Calculated properties

Calculations on Sb4Se4Br3Cl (P3m1) with rVV10 yield an incompressibility of 27 GPa.

Calculations on CdBe3SeTe3 (Amm2, No. 38) with PBEsol yield an incompressibility of 57 GPa.

Calculations on MgCdZnS3 (P3m1) with MACE-MPA-0 (machine-learned potential) yield an incompressibility of 57 GPa.

Calculations on NbCu2Zn3 (P4/mmm, No. 123) with PET-OMat-S (machine-learned potential) yield an incompressibility of 121 GPa.

Calculations on Ti4NbCo5 (P4/mmm, No. 123) with SevenNet-0 (machine-learned potential) yield an incompressibility of 165 GPa.

With PET-OMat-S (machine-learned potential), we obtain for CoNi3Cu2In2 (Fmmm, No. 69) an incompressibility of 144 GPa.

With SevenNet-l3i5 (machine-learned potential), we obtain for ZrPbO4 (Cmmm) an incompressibility of 153 GPa.

With PBEsol, we obtain for Ag3AsSe4 (P-43m) an incompressibility of 58 GPa.